{"formula": "Ba2UZnO6 (barium uranium zinc oxide)", "sg": "#225", "case": "neutral U vacancy, 40-atom simulation cell", "xc": "B3PW91", "remark": "doubtful: the moment doesn't fit the electron count, so bands are partly filled on this k-mesh", "computed largest energy gap near the Fermi level [eV]": 2.446, "computed HOMO-LUMO energy gap ΔEHL [eV]": 0.000, "total spin moment per cell [Bohr magnetons]": 1, "highest spin magnetic moment among all atomic sites [Bohr magnetons]": 0.050}